Computed values

Q: What does MACE-MPA-0 (machine-learned potential) give for tetragonal CaFePN in P4/nmm?
A: The lowest zone-center optical phonon frequency (negative if imaginary) is 153.2 1/cm.